DFT results

MgZn2P2 in Fdd2 | r²SCAN+rVV10 | volume 19 Å³ per atom
CuAu-ordered Ga$_{2}$SbAs in #115 | HSE06+D3 | volume 25 Å³ per atom